CaIr2GaSi in P4/nmm by DFT (r2SCAN) => imaginary part of the interband dielectric function at 3 eV 12, imaginary part of the interband dielectric function at 5 eV 5.7
CuMg2Ni2 in P4/mbm by DFT (r2SCAN) => imaginary part of the interband dielectric function at 3 eV 14, imaginary part of the interband dielectric function at 5 eV 4.6
Cu2La2Sn in Cmmm by DFT (r2SCAN) => imaginary part of the interband dielectric function at 0.5 eV 70, imaginary part of the interband dielectric function at 0.75 eV 54, imaginary part of the interband dielectric function at 1 eV 34, imaginary part of the interband dielectric function at 1.25 eV 19, imaginary part of the interband dielectric function at 1.5 eV 15, imaginary part of the interband dielectric function at 2 eV 16
Y2Ga3Al in Fmmm by DFT (r2SCAN) => imaginary part of the interband dielectric function at 0.5 eV 16, imaginary part of the interband dielectric function at 0.75 eV 10, imaginary part of the interband dielectric function at 1 eV 8.6, imaginary part of the interband dielectric function at 1.25 eV 13, imaginary part of the interband dielectric function at 1.5 eV 21, imaginary part of the interband dielectric function at 2 eV 17
Ni3RhSn4Sr2 in P-4m2 by DFT (r2SCAN) => imaginary part of the interband dielectric function at 3 eV 7.2, imaginary part of the interband dielectric function at 5 eV 5.9
Co2FeNi9 in P4/mmm by DFT (r2SCAN) => imaginary part of the interband dielectric function at 0.5 eV 37, imaginary part of the interband dielectric function at 0.75 eV 34, imaginary part of the interband dielectric function at 1 eV 33, imaginary part of the interband dielectric function at 1.25 eV 34, imaginary part of the interband dielectric function at 1.5 eV 33, imaginary part of the interband dielectric function at 2 eV 26
CrFSb2 in I4/mmm by DFT (r2SCAN) => imaginary part of the interband dielectric function at 0.5 eV 41, imaginary part of the interband dielectric function at 0.75 eV 46, imaginary part of the interband dielectric function at 1 eV 49, imaginary part of the interband dielectric function at 1.25 eV 27, imaginary part of the interband dielectric function at 1.5 eV 24, imaginary part of the interband dielectric function at 2 eV 25
CrNiRh2 in P4/mmm by DFT (r2SCAN) => imaginary part of the interband dielectric function at 3 eV 18, imaginary part of the interband dielectric function at 5 eV 5.3
As2Nb in C2/m by DFT (r2SCAN) => imaginary part of the interband dielectric function at 0.5 eV 17, imaginary part of the interband dielectric function at 0.75 eV 16, imaginary part of the interband dielectric function at 1 eV 16, imaginary part of the interband dielectric function at 1.25 eV 14, imaginary part of the interband dielectric function at 1.5 eV 15, imaginary part of the interband dielectric function at 2 eV 18
Hf2ZrPdCu2Al3 in Amm2 by DFT (r2SCAN) => imaginary part of the interband dielectric function at 3 eV 14, imaginary part of the interband dielectric function at 5 eV 9.4
GeSi3Te4Y8 in R-3m by r2SCAN+rVV10 => imaginary part of the interband dielectric function at 3 eV 8.8, imaginary part of the interband dielectric function at 5 eV 10
AlLaSc2 in P4/mmm by DFT (r2SCAN) => imaginary part of the interband dielectric function at 0.5 eV 57, imaginary part of the interband dielectric function at 0.75 eV 58, imaginary part of the interband dielectric function at 1 eV 47, imaginary part of the interband dielectric function at 1.25 eV 37, imaginary part of the interband dielectric function at 1.5 eV 29, imaginary part of the interband dielectric function at 2 eV 22